DFT results

Mn at the Σ17 (530)[001] symmetric tilt grain boundary in bcc Mo, substituting for Mo, 3.46 solute atoms per nm²
functional: r2SCAN meta-GGA
shortest Mn-Mo distance: 2.41 Å
Bader charge of the Mn solute: -0.03 e
expansion normal to the boundary, relative to the clean one: -0.12 Å